Calculated properties

Crystal & Symmetry & System & Theory & Remark & Result \\
\hline
Cd$_{2}$SSe & #156 & (11$\bar{2}$0) slab, 8.4 Å thick & DFT (LDA) & - & VBM depth below vacuum 6.06 eV \\
GeSb2Se2Te2 & R3m & neutral Te vacancy (next to 3 Ge and 3 Sb), 28-atom cell, from the pure elements & DFT (LDA) & doubtful: it includes the strain energy of another functional's geometry & energy of formation 1.75 eV \\